{"formula": "SiO2 on Si(110)", "case": "Si dangling bond (backed by three Si, a centre of the Pb family) near the interface, 0.9 Å into the Si from interface 1, total charge 0, reaction: Si• + H2S → Si-SH + H", "xc": "HSE06", "remark": "one path at one site in one model; the bonds that change differ from those named; the released atom ends up bonded, not free; the products have a lower arrangement; not checked against measurements", "E_FS relative to neutral DB + H2S(g) [eV]": 0.68}